{"formula": "W", "sg": "Pm-3n, cubic", "case": "Be diffusing by the vacancy mechanism, substitutional on the W site, paired with V_W", "xc": "DFT-r2SCAN", "Bader charge on Be at the saddle point [e]": 1.35, "m_Be at the TS [μB]": 0, "relaxation volume ΔV_rel at the transition state [Å^3]": -11.9, "shortest Be-W interatomic distance at the saddle point [Å]": 2.46}